Simulation summary

Ibam SiSe2(010) on F-43m CdS(100) was studied in r2SCAN+rVV10, where its work of separation equals 0.366 J/m², its shortest distance across equals 3.11 Å and its interface dipole equals -0.740 eV.